{"formula": "TaWCN", "sg": "Pm", "xc": "DFT (PBEsol)", "remark": "without LO-TO splitting", "highest optical phonon frequency at Γ [cm⁻¹]": 676}
{"formula": "orthorhombic ordered GaP₀.₂As₀.₆Sb₀.₂", "sg": "Imm2, no. 44", "xc": "GFN1-xTB (tight binding)", "remark": "without LO-TO splitting", "highest optical phonon frequency at Γ [cm⁻¹]": 305}
{"formula": "YSH", "sg": "P63/mmc", "case": "+1% biaxial strain in the (11-20) plane", "xc": "DFT (PBEsol)", "remark": "without LO-TO splitting", "highest optical phonon frequency at Γ [cm⁻¹]": 1226}
{"formula": "GaVO4", "sg": "I41/a", "xc": "HISS", "remark": "without LO-TO splitting", "highest optical phonon frequency at Γ [cm⁻¹]": 929}
{"formula": "trigonal ordered BeCd₀.₅Zn₀.₅O₂", "sg": "P3m1, no. 156", "xc": "DFT (PBEsol)", "remark": "without LO-TO splitting", "highest optical phonon frequency at Γ [cm⁻¹]": 942}
{"formula": "monoclinic ordered Sr₂SnTe₀.₅Se₂.₅", "sg": "C2/m, no. 12", "case": "lattice parameters set to Ca₄Sn₂TeSe₅ values", "xc": "MACE-MPA-0 (machine-learned potential)", "remark": "without LO-TO splitting", "highest optical phonon frequency at Γ [cm⁻¹]": 195}
{"formula": "tetragonal Zr₂TiAu", "sg": "P4/mmm, no. 123", "xc": "DFT (PBEsol)", "remark": "without LO-TO splitting", "highest optical phonon frequency at Γ [cm⁻¹]": 244}
{"formula": "tetragonal KLi₂BiS₄", "sg": "I4̄2m, no. 121", "xc": "r2SCAN meta-GGA", "remark": "without LO-TO splitting", "highest optical phonon frequency at Γ [cm⁻¹]": 335}
{"formula": "Cu3Au-type ZnPt₃", "xc": "r2SCAN meta-GGA", "remark": "without LO-TO splitting", "highest optical phonon frequency at Γ [cm⁻¹]": 194}
{"formula": "tetragonal MgYScPd₂", "sg": "I4̄m2, no. 119", "xc": "r2SCAN meta-GGA", "remark": "without LO-TO splitting", "highest optical phonon frequency at Γ [cm⁻¹]": 327}
{"formula": "orthorhombic Rb₂PdOSe", "sg": "Imm2, no. 44", "case": "+1.8% shear, axes [010] and [001]", "xc": "PET-OMat-S (machine-learned potential)", "remark": "without LO-TO splitting", "highest optical phonon frequency at Γ [cm⁻¹]": 388}
{"formula": "monoclinic Zn₃PdAg", "sg": "C2/c, no. 15", "xc": "PET-OMAD-S (machine-learned potential)", "remark": "without LO-TO splitting", "highest optical phonon frequency at Γ [cm⁻¹]": 218}
{"formula": "Ba2Zn2As2O", "sg": "I4/mmm", "xc": "r2SCAN meta-GGA", "remark": "without LO-TO splitting", "highest optical phonon frequency at Γ [cm⁻¹]": 369}
{"formula": "monoclinic Cd₃HgZn₂Te₆", "sg": "Cm, no. 8", "case": "under biaxial strain of +1% in the (100) plane", "xc": "HSE06 hybrid DFT", "remark": "without LO-TO splitting", "highest optical phonon frequency at Γ [cm⁻¹]": 173}
{"formula": "orthorhombic Na₃H₂F", "sg": "Immm, no. 71", "case": "under 1.5 GPa pressure", "xc": "r2SCAN meta-GGA", "remark": "without LO-TO splitting", "highest optical phonon frequency at Γ [cm⁻¹]": 904}
{"formula": "tetragonal ordered ZnS₀.₅Se₀.₅", "sg": "I4̄2d, no. 122", "case": "under biaxial strain of -0.5% in the (110) plane", "xc": "DFT (PBEsol)", "remark": "without LO-TO splitting", "highest optical phonon frequency at Γ [cm⁻¹]": 318}